First-principles data

* H at an interstitial site in amorphous In-Ga-Zn oxide (In:Ga:Zn = 2:1:3 at. ratio), 162-atom sample no. 7, Fermi level at the conduction band minimum, against ½H2: HSE06 (remark: a learned potential made the glass; not checked against measurements; includes a lasting rearrangement of the glass) ΔEf of OH adjacent to two trapped electrons at its lowest-energy site (q = -1) -0.66 eV